Simulation summary

Ga7InSe7S (space group P3m1, No. 156) by r2SCAN+D3(BJ) => formation enthalpy -0.7 eV atom⁻¹
ZnPtNbLi (space group F-43m, No. 216) by GGA-PBEsol => reciprocal of the direction-averaged inverse hole effective mass 0.217 m0, G_VRH 75.57 GPa, aggregate Young's modulus Y (VRH) 196.6 GPa, C11 212.3 GPa, C12 140.2 GPa
Ti4W5 (space group I4/mmm) by GGA-PBEsol => near-Fermi-level density of states (DOS, window half-width ≈ 0.2 eV) 1.261 states/eV per atom, G_VRH 61.34 GPa, aggregate Young's modulus Y (VRH) 167.4 GPa, C11 295.9 GPa, C12 156.1 GPa, C13 158.7 GPa
Au7Mo (space group P-6m2, No. 187) by HSE => lowest optical phonon frequency at Γ (imaginary shown as negative) 50.24 cm^-1
COSe (space group R3m, No. 160), +4.5% biaxial strain in the (10-10) plane, other dimensions held by SevenNet-l3i5+D3(BJ) (machine-learned potential) => elastic strain energy 2.810 meV per atom, mean in-plane stress σ∥ (positive = tensile) 0.249 GPa
SbS (space group P-3m1, No. 164), -1% biaxial strain in the (0001) plane by r2SCAN+D3(BJ) => cell parameter a 3.913 Å, c 23.09 Å, density ρ 5.004 g cm⁻³, average distance from each atom to its closest neighbor 2.725 Å, minimum first-shell distance around S 2.659 Å, maximum first-shell S–neighbour separation r_max 2.889 Å
CoZnSe2 (space group P-4m2, No. 115) by r2SCAN+rVV10 => net magnetization 0.0 μB/atom
PbAu2 (space group Fd-3m, No. 227), -0.5% biaxial strain in the (001) plane by EAM (force field) (remark: without LO-TO splitting) => ω_max(Γ) 129 cm^-1
Hg3ZnMg2Sr2Si4 (space group Cm, No. 8), on the lattice of Sr2Mg2ZnCu3Si4 by r²SCAN => bulk elastic modulus 111 GPa
ZnCr (space group P4/nmm, No. 129) by GGA-PBEsol => bulk elastic modulus 162 GPa
BiCaAsO6 (space group P312, No. 149) by HSE => electron effective mass 0.45 m0
Al2CuMo (space group P4/mmm, No. 123), +2.4% biaxial strain in the (100) plane by GGA-PBEsol => cell volume per atom 14 Å3/atom
TiNbW2Al12 (space group Pmmm), +1% uniaxial strain along [100] by HSE => near-Fermi-level density of states (DOS, window half-width ≈ 0.4 eV) 0.247 states/eV per atom
Pt3Lu2Mg2 (space group R-3m, No. 166) by LAK (remark: doubtful: it includes the strain energy of another functional's geometry) => formation enthalpy -1.1 eV atom⁻¹
FeV3Ti2 (space group R-3m, No. 166) by SevenNet-0 (machine-learned potential) => formation enthalpy -0.2 eV atom⁻¹
GaNi2Co (space group P4/mmm, No. 123), -2% biaxial strain in the (001) plane by AM05 => cell volume per atom 11 Å3/atom
Ni2Cu (space group P-3m1), +1.5% biaxial strain in the (0001) plane, other dimensions held by GGA-PBEsol => near-Fermi-level density of states (DOS, window half-width ≈ 0.2 eV) 1.395 states/eV per atom, mean Fermi velocity ⟨vF⟩ 2.394 10⁵ m/s, spin polarisation near the Fermi level -69.30 %, maximum local spin moment 0.457 μ_B, MAE (positive for easy axis) -0.075 meV per atom, magnetocrystalline anisotropy constant K (K > 0 for an easy axis) -1.096 MJ/m³
RhSbS (space group Pmn2_1, No. 31) by revTPSS => cell volume per atom 19 Å3/atom
GaPb2BaO4F (space group I4/mcm, No. 140) by SevenNet-l3i5+D3(BJ) (machine-learned potential) => formation enthalpy -1.9 eV atom⁻¹
Co2PtMn (space group P4/mmm, No. 123) by SevenNet-l3i5 (machine-learned potential) => bulk elastic modulus 145 GPa
L12 InNi3, +1.8% shear strain between [110] and [001] by GGA-PBEsol => near-Fermi-level density of states (DOS, window half-width ≈ 0.2 eV) 1.037 states/eV per atom, mean Fermi velocity ⟨vF⟩ 2.308 10⁵ m/s, spin polarisation near the Fermi level -45.99 %, maximum local spin moment 0.256 μ_B, elastic strain energy 1.283 meV per atom, τ 1.938 GPa
AgTi2 (space group Cmmm, No. 65) by GGA-PBEsol => bulk elastic modulus 123 GPa
FeAu5 (space group C2/m) by EAM (force field) => bulk elastic modulus 173 GPa
ScCd2LiTe4 (space group I-42m, No. 121) by r²SCAN => G_VRH 9.98 GPa, aggregate Young's modulus Y (VRH) 27.13 GPa, C11 41.14 GPa, C12 28.23 GPa, C13 27.95 GPa